Computed values

formula & system & functional & remark & average interatomic distance in the bonds that stretch [Å] \\
\hline
amorphous SiO2 with 4.1 OH per nm² & band of the Si-O stretch of O bonded to Ru and Si (the higher in wavenumber of 2 such; one mode per cell) at the reacting site after the step O-H* + O-Ru(C5H5)* → (O)2Ru* + CpH (earlier: RuCp2 binds at O-H and loses Cp as CpH), 1.5 nm² cell & DFT-PBEsol & one small patch, and a learned potential made the glass; the product may have lower forms & 1.616 \\